First-principles data

low-density amorphous structure of InGaZnO4 at 4.75 grams per cubic centimetre, O atom (bonded to 1 In and 2 Ga; 3.45 Å from the defect) at interstitial H (charge -1; as a hydroxyl; nearest metals In at 2.5 Å, Zn at 2.5 Å, In at 2.8 Å, Ga at 2.9 Å and In at 3.0 Å) / HSE06 on r2SCAN geometries (remark: such values missed their lab check; a learned potential made the glass; metals trap two of the electrons, and in HSE06 such forms are almost never as stable as charge +1) / quadrupole coupling C_Q of ¹⁷O 5.42 MHz